Q: What does r2SCAN+rVV10 give for the reaction TiCl2* → TiCl* + Cl* (further dissociation; following TiCl4 → TiCl3* + Cl* and then TiCl3* → TiCl2* + Cl*; the grafted Ti is bonded to four W of the surface) on bare W(110) (1.13 nm² cell)?
A: The Bader charge of the reacting Ti atom at the transition state is 1.13 e and the Bader charge of the reacting Cl atom at the transition state is -0.66 e.

Q: What does r2SCAN+rVV10 give for the reaction BCl3 → BCl2* + Cl* (dissociative adsorption) on TiN(100) clean surface (surface supercell of 1.16 nm²)?
A: The Bader charge of the reacting Ti atom at the transition state is 1.89 e, the Bader charge of the reacting N atom at the transition state is -2.15 e, the Bader charge of the reacting B atom at the transition state is 2.07 e and the Bader charge of the reacting Cl atom at the transition state is -0.67 e.